Computed values

## GaInB3As5 (space group Cm)
HSE results
GaB₄As₅–GaIn₄As₅ mixing energy (Cm endmembers as reference): 127.6 meV per atom